| compound | symmetry | case | functional | remark | substitution energy [eV] |
|---|---|---|---|---|---|
| TiMo3S4Se4 | P3m1 | Cl substituting for S (site 1 of 4), 1 in 16 | PET-OMat-S (machine-learned potential) | doubtful: it includes the strain energy of another functional's geometry | 0.45 |